Simulation summary

RbNaSn<sub>2</sub>Br<sub>6</sub> (space group R3) | DFT-HSE06 | theoretical band gap: 2.29 eV
rock-salt YSb (space group Fm-3m) | r2SCAN+rVV10 | states at the Fermi level: 0.11 per eV per atom
Pd<sub>8</sub>Pt<sub>2</sub>Bi (space group C2/m) | DFT-r2SCAN | mean Bader basin volume (Pd): 15.2 Å³ | mean Bader basin volume (Pt): 17.0 Å³ | mean Bader basin volume (Bi): 17.6 Å³
LaAlSi (space group P-6m2) | DFT-r2SCAN | mean Bader charge (La): 1.34 e | mean Bader charge (Al): 1.05 e | mean Bader charge (Si): -2.39 e